Crystal  Space group  Case  Theory  Remark  Result
A15 Nb3Ge  -  -  r2SCAN  the magnetic order is undecided  net magnetization 0.13 μ_B/atom
V3TcO6  #146  -  r2SCAN+U  -  shear modulus 85 GPa; modulus of elasticity in tension 223 GPa
MnAl5F18  #2  -  r2SCAN0  -  calculated band-gap energy 5.03 eV
LiCu3AlSbO6  #5  element: Cu  r2SCAN  -  average screening contribution to the Cu 2p3/2 shift 1.04 eV
Ca4Mg2OsO4  #139  -  r2SCAN+rVV10  -  density 4.84 g/cm3; energy relative to competing phases 124 meV per atom; cohesive energy 5.23 eV per atom; DOS at EF 0.17 per eV per atom
Mg3Ni2(100) slab  #136  treated as non-magnetic  r2SCAN  -  surface formation energy 1.26 J/m^2
Cu2(SeO2)(SeO4)2  P1  (001) surface  r2SCAN+U+rVV10  -  surface formation energy 0.21 J/m^2
CaMnPt6Al2(001) slab  #139  -  r2SCAN  -  surface formation energy 1.34 J/m^2
ordered InSe0.5S0.5  #160  -  HSE06  -  calculated minimum direct band gap 1.37 eV; calculated band gap with SOC 1.35 eV
ordered In0.5GaAl0.5O3(112) slab  #33  -  band alignment in G0W0 (on r2SCAN's bands)  -  G₀W₀ ionisation potential (IP) 9.02 eV; G0W0 electron affinity of the most stable surface 4.03 eV
CuHg2GaS4  #121  -  r2SCAN  -  V/N 22.1 Å³/atom
YB3O6  #194  -  r2SCAN  -  net magnetization 0.00 μ_B/atom